Computed values

Calculations on the clean Ir(111) surface after uptake of 5.2 Cl atoms/nm² (A = 0.76 nm² per surface cell) with r2SCAN+rVV10 (remark: from a provisional projection) yield an initial mean ICOHP of intact Ir–Ir backbonds, surface Ir later bonded to 1 added Cl of -1.53 eV and an average back-bond ICOHP to Ir after surface modification (unbroken bonds, surface Ir with 1 added Cl) of -1.47 eV.